Calculated properties

Q: What does rev-vdW-DF2 give for the reaction Ir(acac)3(g) + 9 H2O(g) → Ir(s) + 15 CO(g) + 39/2 H2(g) (acac: acetylacetonate) (remark: this method missed its lab check, putting depositions too far uphill)?
A: The reaction energy (electronic) is 23.99 eV, the free energy change of the reaction at 200 °C, 1 bar of each gas is 3.31 eV, the free energy change of the reaction at 300 °C, 1 bar of each gas is -0.04 eV and the free energy change of the reaction at 400 °C, 1 bar of each gas is -3.41 eV.

Q: What does LAK on r2SCAN geometries give for an In atom (neighbours O at 2.14, 2.15, 2.21, 2.26, 2.27 and 2.31 Å; nearest metal Ga at 3.21 Å; 4.72 Å from the defect) at an O vacancy holding one H (charge 0; as H on metal; the missing O was bonded to 3 In; nearest metals In at 2.0 Å, In at 2.1 Å, In at 2.1 Å, Ga at 3.5 Å and In at 3.8 Å) in amorphous phase of In-Ga-Zn-O with 3:1:1 cation stoichiometry (remark: a learned potential made the glass; it may ionize in a larger cell; this form is never the stable one in HSE06)?
A: The spin-up minus spin-down s-electron count in the atomic PAW sphere is 0.003 electrons, the p-orbital spin population in the atom's PAW sphere is 0.001 electrons and the spin-up minus spin-down d occupation in the atom's PAW sphere is 0.001 electrons.

Task: estimate the DFT (r2SCAN) result for the Cl-H pair (Cl_C–H_i) in 4H-SiC (P63mc) (on the quasi-cubic site of C, net spin 1 μB at charge +1 and 0 μB at charge 0, in a metastable form at charge 0) (remark: depends on the cell's size; such energies were too low in their lab check).
Answer: optical ionization energy (vertical) for electron detrapping from charge 0 0.76 eV, vertical photoluminescence energy for hole capture at charge 0 1.85 eV and vertical photoionization energy for hole emission from charge state +1 2.56 eV

Q: What does HSE06 ΔSCF give for a Si atom (bonded to 4 O at 1.58 to 1.80 Å; 2.6 Å from the defect's centre; 3.8 Å into the amorphous SiO2 from the interface) at an O vacancy (charge +2; 5.4 Å into the amorphous SiO2 from the interface) in a stack of heterostructure of SiO2 on 4H-SiC with (1-100) substrate orientation (remark: atoms' shifts narrowly missed their lab check; one small model of the interface; the frozen core made Si's shifts 12% too large in test molecules; includes this model's interface dipole)?
A: The Si 2p core-level shift (CLS) referenced to the average binding energy inside the 4H-SiC with the defect absent is 4.85 eV.